We ran r2SCAN+U on alpha-VO5S (P4/n, tetragonal) (remark: the magnetic order is undecided) and found that its net magnetization is 0.14 μB per atom.
When Ti4N3 (R-3m) is calculated with DFT-r2SCAN, the net magnetization is 0.00 μB per atom.
We ran DFT-PBEsol on Be5Si3 (P3m1) and found that its net magnetization is 0.00 μB per atom.
We ran r2SCAN+rVV10 on rhombohedral PbLi2TeO6 (R3, rhombohedral) and found that its net magnetization is 0.00 μB per atom.
We ran DFT-r2SCAN on HgZnSe2 (P4122) and found that its net magnetization is 0.00 μB per atom.
When cubic IrCoSb6 (Pn-3, cubic) is calculated with DFT-r2SCAN, the net magnetization is 0.00 μB per atom.
We ran r2SCAN+U on orthorhombic TaTi2FeO8 (Cmmm, orthorhombic) and found that its net magnetization is 0.00 μB per atom.
When trigonal Fe2CaAs2 (P-3m1, trigonal) is calculated with DFT-r2SCAN, the net magnetization is 0.00 μB per atom.
We ran r2SCAN+U on Lu9Cr3Sb4O28 (P2) (remark: the magnetic order is undecided) and found that its net magnetization is 0.20 μB per atom.
We ran HSEsol on hexagonal MgBa3Te2S3 (P63/m, hexagonal) and found that its net magnetization is 0.00 μB per atom.
When Sr2EuMgSi2O8 (P21/c) is calculated with DFT-r2SCAN (remark: the magnetic order is undecided), the net magnetization is 0.50 μB per atom.
We ran r2SCAN+rVV10 on rhombohedral Sn2AgPtZrTm (R3m, rhombohedral) (remark: 4f moments left out) and found that its net magnetization is 0.00 μB per atom.
When tetragonal CoCaN (P42/mmc, tetragonal) is calculated with DFT-r2SCAN, the net magnetization is 0.00 μB per atom.
We ran DFT-r2SCAN on tetragonal ordered In0.5Al0.5Sb (I-42d, tetragonal) and found that its net magnetization is 0.00 μB per atom.
We ran r2SCAN+rVV10 on LiPo4Te3 (Pm-3m) and found that its net magnetization is 0.00 μB per atom.
We ran r2SCANh on orthorhombic CuSrO2 (Cmcm, orthorhombic) and found that its net magnetization is 0.00 μB per atom.